Calculated properties

We ran GGA-PBEsol on the band of the Si-H stretch of SiH bonded to three Si (2 modes per cell) at the reacting site before the step SiH3* → SiH* + H2(g) (at two bonded surface atoms (Si-SiH3 and Si-H)) on Si(110) slab with H atoms on the remaining surface sites (1.3 nm² supercell) (remark: not checked against measurements; rough, from few k-points) and found that its infrared intensity per cell, sum of the two in-plane polarizations is 170 km/mol.
When the band of the Si-O stretch of OH bonded to Si (mixed with the motion of the slab's own bonds; the higher in wavenumber of 2 such; one mode per cell) at the reacting site before the step O-H* + SiHCl3 → O-SiHCl2* + HCl on a-SiO2 terminated by OH at an areal density of 4.1 nm⁻² (1.5 nm² supercell) is calculated with GGA-PBEsol (remark: not checked against measurements; one small patch, and a learned potential made the glass; rough, from few k-points), the infrared intensity per cell, sum of the two in-plane polarizations is 29 km/mol.